First-principles data

Compound  System  Functional  Remark  Result
4H-carborundum  pair made of F incorporated on the C sublattice and Sc incorporated on the Si sublattice, 4H polytype, charge 0, on the C site with 4 Si at 1.89 Å and the Si site with 4 C at 1.89 to 1.90 Å  r2SCAN  -  2-atom average of the C net atomic charge (Bader) at 3.1 Å from the defect center -2.67 e; 2-atom average of the Si net atomic charge (Bader) at 3.3 Å from the defect center 2.73 e; q_Bader(Si) for one atom 3.5 Å from the defect center 2.75 e; q_Bader(C) for one atom 3.7 Å from the defect center -2.75 e; q_Bader(C) for one atom 3.9 Å from the defect center -2.73 e; q_Bader(C) for one atom 5.0 Å from the defect center -2.73 e
bare β-Si3N4 (10-10) surface  C atom (in a molecule with no bond to the surface; bonded to 3 H and Ga; C-Ga 1.88 Å) of intact adsorbed GaMe3, coverage 0.76 per nm²  r²SCAN on r²SCAN+rVV10 geometries  partly dissociated, with a bond stretched by over 18%; at best metastable, as a reacted form is lower  atoms-in-molecules (AIM) charge on C in the ground state -0.60 e
fluorinated (-111) surface of monoclinic HfO2 with 18.3 F atoms per nm²  C atom (bonded to 3 H and Al; one of 2 alike) of intact adsorbed AlMe3, coverage 0.76 per nm²  r²SCAN on r²SCAN+rVV10 geometries  the surface is metastable, as it has a lower form; partly dissociated, with a bond stretched by over 18%; at best metastable, as a reacted form is lower; a bond of the surface opens  atoms-in-molecules (AIM) charge on C in the ground state -0.77 e; Bader charge on core-ionised C, counting the hole's positive charge -1.39 e; Bader electron gain ΔN of the adsorbate in response to core ionization (overestimates the transferred charge) 0.12
silanol-terminated SiO2 (α-cristobalite, (101) face) with 4.9 single ≡Si–OH sites per nm²  C atom (in C3MnO3; bonded to O and Mn; one of 3 alike) of the adsorbed product of the step O-H* + Mn(MeCp)(CO)3 → O-Mn(CO)3* + MeCpH, coverage 0.61 per nm²  r²SCAN on r²SCAN+rVV10 geometries  the product may have lower forms; less sure, as electrons probably drifted into a level that the hole pulls down  Bader charge on core-ionised C, counting the hole's positive charge 0.36 e; Bader electron gain ΔN of the adsorbate in response to core ionization (overestimates the transferred charge) 0.24
H/Si(111) (1 ML, one H on each top Si)  C atom (in C3H7O; bonded to 3 H and C; one of 2 alike) of reacted acetone (turned into C3H7O (with H from the slab, on Si)), coverage 0.87 per nm²  r²SCAN on r²SCAN+rVV10 geometries  other products may be lower  atoms-in-molecules (AIM) charge on C in the ground state 0.01 e; Bader charge on core-ionised C, counting the hole's positive charge -1.09 e; Bader electron gain ΔN of the adsorbate in response to core ionization (overestimates the transferred charge) 0.11